First-principles data

Formula  Case  Theory  Remark  Shortest bond length N-H [Å]  Longest bond length N-H [Å]  Bond length N-N (to the adsorbate) [Å]  Hydrogen-bond length from H to its acceptor (accepted from N) [Å]
β-Si3N4(0001) surface with 6.0 NH2 and 6.0 NH groups per nm²  surface N atom (bonded to 2 H, and to N of the adsorbate; accepting an H bond from N; 0.7 Å above the adsorbate-free surface's top heavy atom) beside reacted NH (turned into H3N2 (with NH2 from the slab, on Si)), 0.67 nm⁻² coverage  r²SCAN+rVV10  other products may be lower  1.01  1.02  1.43  1.98